First-principles data

compound, system, theory, remark, IR intensity per cell with the field normal to the surface [km/mol]
a-Al2O3 with 7.2 surface OH sites per nm², "band of the Al-O stretch of O bonded to two Al and Hf (one mode per cell) at the reacting site after the step O-H* + HfCl4 → O-HfCl3* + HCl, lateral cell size 1.1 nm²", r2SCAN+rVV10, "not checked against measurements; one small patch, and a learned potential made the glass; other bonds also changed, which the equation doesn't show; the product may have lower forms", 26